1. K3ZnF6 (space group P-1), -1.5% biaxial strain in the (001) plane: DFT (PBEsol) (remark: doubtful: a missing or small moment may come from starting with too little spin, or none) mean density of states in a window of roughly ±0.2 eV centred on EF 1.007 states/eV per atom
2. Au2 Ni3 Y1 (space group P6/mmm): DFT (LDA) mean density of states in a window of roughly ±0.2 eV centred on EF 0.857 states/eV per atom
3. La1 Ni2 P2 (space group I4/mmm), biaxial ε∥ = +2%, (001) plane: r2SCAN+SOC mean density of states in a window of roughly ±0.2 eV centred on EF 0.389 states/eV per atom, elastic strain energy 8.362 meV per atom, average in-plane stress (σxx + σyy)/2 (tensile > 0) 4.327 GPa
4. Hf1 N1 Ti1 (space group P3m1): hybrid DFT (HSE06) mean density of states in a window of roughly ±0.2 eV centred on EF 0.591 states/eV per atom, ⟨vF⟩ 3.454 10⁵ m/s
5. In1 Sc1 Zr4 (space group Cmmm): optPBE-vdW mean density of states in a window of roughly ±0.2 eV centred on EF 1.227 states/eV per atom
6. W2Nb (space group Cmcm): DFT (PBEsol) mean density of states in a window of roughly ±0.2 eV centred on EF 0.413 states/eV per atom
7. Au2 Se1 Te2 (space group C2/m): DFT (PBEsol) mean density of states in a window of roughly ±0.2 eV centred on EF 0.478 states/eV per atom, G_Hill 27.59 GPa, E_Hill 75.06 GPa, Poisson's ratio (Voigt–Reuss–Hill average) 0.360, longitudinal sound velocity vl (polycrystalline) 3.469 km s⁻¹, transverse elastic wave velocity in the polycrystal 1.620 km s⁻¹
8. Hf4 N2 Sn1 Zn1 (space group P-6m2): DFT (r2SCAN) mean density of states in a window of roughly ±0.2 eV centred on EF 0.306 states/eV per atom
9. ordered GeAs0.25P0.75 (space group I4mm), pressure: 6 GPa: r2SCAN+SOC mean density of states in a window of roughly ±0.2 eV centred on EF 0.183 states/eV per atom
10. Ge1 Si1 Ta1 (space group I4mm): TPSS mean density of states in a window of roughly ±0.2 eV centred on EF 0.271 states/eV per atom, ⟨vF⟩ 7.812 10⁵ m/s
11. VCu (space group P4/nmm), at 16 GPa: DFT (PBEsol) mean density of states in a window of roughly ±0.2 eV centred on EF 1.088 states/eV per atom, ⟨vF⟩ 2.453 10⁵ m/s
12. Cu3 V2 Zn1 (space group P4/mmm): PBEsol+SOC mean density of states in a window of roughly ±0.2 eV centred on EF 0.890 states/eV per atom
13. La2RuSe (space group R-3m): DFT (r2SCAN) mean density of states in a window of roughly ±0.2 eV centred on EF 0.464 states/eV per atom
14. orthorhombic Ag3Sn, +1.5% axial strain along [010] at fixed cross-section: DFT (PBEsol) mean density of states in a window of roughly ±0.2 eV centred on EF 0.260 states/eV per atom, elastic strain energy 1.809 meV per atom, σ (uniaxial, tension positive) 1.956 GPa
15. Al1 Cu4 Pt1 (space group F-43m), in the unit cell of MgPtCu4: TPSS mean density of states in a window of roughly ±0.2 eV centred on EF 0.376 states/eV per atom
16. MoSi2-type Ti2Pd (space group I4/mmm): DFT (PBEsol) mean density of states in a window of roughly ±0.2 eV centred on EF 0.617 states/eV per atom, ⟨vF⟩ 4.159 10⁵ m/s
17. HfAl2 (space group Cmmm): BLYP mean density of states in a window of roughly ±0.2 eV centred on EF 0.345 states/eV per atom
18. Mo2 Zn1 (space group P-3m1): vdW-DF2 mean density of states in a window of roughly ±0.2 eV centred on EF 0.410 states/eV per atom, ⟨vF⟩ 5.595 10⁵ m/s
19. Cd1 Y1 Zn1 Zr1 (space group I4/mmm): MS-PBEl mean density of states in a window of roughly ±0.2 eV centred on EF 0.864 states/eV per atom
20. Au1 Hf1 Pd1 Pt1 (space group I-4m2): DFT (PBEsol) mean density of states in a window of roughly ±0.2 eV centred on EF 0.284 states/eV per atom, ⟨vF⟩ 6.653 10⁵ m/s, G_Hill 87.28 GPa, E_Hill 230.4 GPa, elastic modulus C11 283.9 GPa, elastic modulus C12 179.0 GPa
21. Mg4Pt2InAl (space group P-6m2): hybrid DFT (HSE06) mean density of states in a window of roughly ±0.2 eV centred on EF 0.249 states/eV per atom
22. Ag2 Co1 In1 Pd1 (space group P3m1), biaxial ε∥ = +2.4%, (0001) plane: DFT (LDA) mean density of states in a window of roughly ±0.2 eV centred on EF 1.386 states/eV per atom, spin polarization near EF -73.61 %, maximum spin magnetic moment on a single atom 1.743 Bohr magnetons
23. Au1 Cu2 Zn3 (space group P4/mmm): hybrid DFT (HSE06) mean density of states in a window of roughly ±0.2 eV centred on EF 0.215 states/eV per atom
24. cubic Laves phase TiCo2, [001]–[110] shear strain: +5.4%: DFT (PBEsol) mean density of states in a window of roughly ±0.2 eV centred on EF 1.396 states/eV per atom, elastic strain energy 15.10 meV per atom, shear stress component 7.571 GPa
25. FeIr7 (space group Fm-3m): mBEEF (remark: not the ground state; doubtful) mean density of states in a window of roughly ±0.2 eV centred on EF 0.736 states/eV per atom
26. Ba2 La1 S3 (space group P-3m1): DFT (PBEsol) mean density of states in a window of roughly ±0.2 eV centred on EF 0.330 states/eV per atom, G_Hill 32.19 GPa, E_Hill 81.69 GPa, elastic modulus C11 98.34 GPa, elastic modulus C12 31.62 GPa, elastic modulus C13 44.70 GPa
27. La2 Pd1 Si3 (space group Pmm2), biaxial ε∥ = +1%, (001) plane: optB88-vdW mean density of states in a window of roughly ±0.2 eV centred on EF 0.434 states/eV per atom
28. MnFeB2 (space group Amm2), +4.5% biaxial strain in the (001) plane: HISS mean density of states in a window of roughly ±0.2 eV centred on EF 0.242 states/eV per atom, spin polarization near EF 3.96 %, maximum spin magnetic moment on a single atom 3.611 Bohr magnetons
29. Ge2 La1 Mg1 Zn2 (space group P-3m1): DFT (r2SCAN) mean density of states in a window of roughly ±0.2 eV centred on EF 0.294 states/eV per atom, intraband plasma frequency ωp (isotropic average) 5.237 eV, ωp (basal plane) 5.945 eV, c-axis unscreened plasma energy 3.403 eV, ρ0λ averaged over transport directions 15.71 10⁻¹⁶ Ω m², ρλ perpendicular to the c-axis 12.46 10⁻¹⁶ Ω m²
30. RuAu (space group P4/nmm), on the lattice of NiAu: DFT (PBEsol) mean density of states in a window of roughly ±0.2 eV centred on EF 0.901 states/eV per atom, ⟨vF⟩ 3.751 10⁵ m/s
31. Pt3SSe2Te3 (space group P3m1), +1% uniaxial strain along [1-100]: rVV10 mean density of states in a window of roughly ±0.2 eV centred on EF 0.355 states/eV per atom, elastic strain energy 0.720 meV per atom, σ (uniaxial, tension positive) 0.984 GPa
32. C3 Si5 (space group Amm2), pressure: 4 GPa: hybrid DFT (HSE06) mean density of states in a window of roughly ±0.2 eV centred on EF 0.251 states/eV per atom